compound	space group	system	functional	remark	result
HfF$_4$(100) facet	-	top Hf atom (originally bonded to 6 F) carrying 4 OCH3 (the surface has 4 F fewer), cell area 1.52 nm²	r2SCAN+rVV10	a state may be metastable	Bader charge q of the hafnium atom 2.77 e; total ligand charge by Bader partitioning -2.45 e; outward shift of the Hf atom 0.17 angstrom; bond length from the Hf atom to its nearest bonded surface atom 2.16 angstrom; number of surface atoms still bonded to the Hf atom 3
m-HfO$_2$($\bar{1}$11) fluorinated to 18.3 F per nm²	-	top Hf atom (originally bonded to already come out onto the surface, 6.3 Å from its site, and has 6 F) carrying 2 py (py = pyridine), for a reconstructed variant of the surface, lateral cell area 1.31 nm²	r2SCAN+rVV10	crowded by its periodic images; the surface has many rebuilt forms, and lower ones may exist; the surface is metastable, as it has a lower form	Bader charge q of the hafnium atom 2.81 e; total ligand charge by Bader partitioning 0.33 e; outward shift of the Hf atom -0.19 angstrom; bond length from the Hf atom to its nearest bonded surface atom 2.11 angstrom; number of surface atoms still bonded to the Hf atom 3
m-HfO$_2$($\bar{1}$11) fluorinated to 18.3 F per nm²	-	top Hf atom (originally bonded to already come out onto the surface, 6.3 Å from its site, and has 6 F) carrying 1 acnac (the surface has 1 F fewer; acnac = 4-iminopent-2-en-2-olate), for a reconstructed variant of the surface, lateral cell area 1.31 nm²	r2SCAN+rVV10	the surface has many rebuilt forms, and lower ones may exist; the surface is metastable, as it has a lower form	Bader charge q of the hafnium atom 2.80 e; total ligand charge by Bader partitioning -0.45 e; outward shift of the Hf atom -0.55 angstrom; bond length from the Hf atom to its nearest bonded surface atom 2.12 angstrom; number of surface atoms still bonded to the Hf atom 4
rhombohedral YOF	R-3m	Hf on Y's site	DFT (r2SCAN)	this charge state isn't settled; may be far off, from a poor partition	net atomic charge of Hf from Bader analysis, defect charge state +1 2.74 e; net atomic charge of Hf from Bader analysis, defect charge state -1 2.70 e
amorphous-state HfF$_4$	-	top Hf atom (originally bonded to 6 F) carrying 3 C2H5 (the surface has 3 F fewer), cell area 1.39 nm²	r2SCAN+rVV10	one site of one small amorphous model	Bader charge q of the hafnium atom 2.50 e; total ligand charge by Bader partitioning -1.49 e; outward shift of the Hf atom 0.14 angstrom; bond length from the Hf atom to its nearest bonded surface atom 2.11 angstrom; number of surface atoms still bonded to the Hf atom 3
amorphous-state HfOF$_2$	-	top Hf atom (originally bonded to 6 F) carrying 4 hfac (the surface has 4 F fewer), cell area 1.39 nm²	r2SCAN+rVV10	a state may be metastable; crowded by its periodic images; one site of one small amorphous model	Bader charge q of the hafnium atom 2.85 e; total ligand charge by Bader partitioning -2.82 e; outward shift of the Hf atom 2.64 angstrom; bond length from the Hf atom to its nearest bonded surface atom 2.11 angstrom; number of surface atoms still bonded to the Hf atom 1
ferroelectric lithium tantalate	R3c	Hf-for-Ta substitution	DFT (r2SCAN)	-	net atomic charge of Hf from Bader analysis, defect charge state +3 2.68 e; net atomic charge of Hf from Bader analysis, defect charge state -1 2.72 e
alpha-quartz silicon dioxide	-	Hf-for-Si substitution	DFT (r2SCAN)	-	net atomic charge of Hf from Bader analysis, defect charge state 0 2.68 e; net atomic charge of Hf from Bader analysis, defect charge state -2 2.55 e